Calculated properties

Crystal & Space group & Method & Remark & Highest-frequency Γ mode without LO–TO splitting [1/cm] \\
\hline
Sr$_{5}$Co$_{2}$N$_{4}$ & P4/ncc & r²SCAN & without LO-TO splitting & 698 \\
Ba$_{2}$CaF$_{6}$ & Immm & r²SCAN & without LO-TO splitting & 336 \\
Ba$_{2}$CaReO$_{6}$ & P$\bar{1}$ & r²SCAN & has imaginary modes; without LO-TO splitting & 810 \\
ZnSbBO5 & C2/c & r²SCAN & has imaginary modes; without LO-TO splitting & 997 \\
Rb2Se2 & P-62m & r2SCAN+rVV10 & without LO-TO splitting & 268 \\
PuOF & P4/nmm & r²SCAN & without LO-TO splitting & 492 \\
alpha′H-Ca$_{2}$SiO$_{4}$ & Pnma & r²SCAN & has imaginary modes; without LO-TO splitting & 980 \\
HgGeSe & Pmn2$_{1}$ & r2SCAN+rVV10 & without LO-TO splitting & 223 \\
Sm2O2Se & P-3m1 & r²SCAN & without LO-TO splitting & 442 \\
BaSr$_{2}$MoN$_{4}$ & Pmn2$_{1}$ & r²SCAN & without LO-TO splitting & 847 \\
Na$_{2}$TeO$_{4}$ & Pbcn & r²SCAN & without LO-TO splitting & 789 \\
CuZn2MnSe4 & I-42m & r²SCAN & without LO-TO splitting & 237 \\
C2H3KS3 & P21/c & r2SCAN+rVV10 & without LO-TO splitting & 3121 \\
Cs$_{2}$GaSb$_{2}$ & Pnma & r2SCAN+rVV10 & without LO-TO splitting & 250 \\
CsSr(N3)3 & C2/c & r²SCAN & without LO-TO splitting & 2169 \\
rhombohedral AgTaO$_{3}$ & R3c & r²SCAN & without LO-TO splitting & 927 \\